| Formula | Space group | System | Theory | Remark | Result |
|---|---|---|---|---|---|
| Pt3TeS5 | Cm | - | rVV10 | - | V/N 20.7 Å3/atom |
| AlBaCu₂ | - | (112̄0) slab, approximately 13 Å thick, indexed in the ordered unit cell, with Ca on the outermost Ba sites | GGA-PBEsol | - | E_vac − EF 3.92 eV |
| N₂STe₂Y₄ | C2/m | (010) surface plane, 7.9 Å slab | HSEsol+SOC | doubtful: it includes the strain energy of another functional's geometry | surface energy 1.04 J m⁻² |
| Sr2Ga3 | Cmcm | - | r²SCAN | - | E_form -0.56 eV/atom |
| CaCl₆CsSb | P312 | (112̄0) surface plane, 14.0 Å slab | PBEsol+D3(BJ) | doubtful: it includes the strain energy of another functional's geometry | surface energy 0.34 J m⁻² |
| potassium germyl (KGeH₃) | P2₁/m | indium dopant on a germanium site (In(Ge)), substitution level 1/6 | r2SCAN+rVV10 | - | net magnetic moment of the simulation cell (spin only) 1 Bohr magnetons; maximum spin magnetic moment on a single atom 0.035 Bohr magnetons |
| SrLa2S2F4 | I4/mmm | - | GGA-PBEsol | - | bulk modulus K 93 GPa |
| Cu₂MgSSe₃Si | Cm | (010) surface plane, 7.9 Å slab | r²SCAN | - | electron affinity χ 3.65 eV |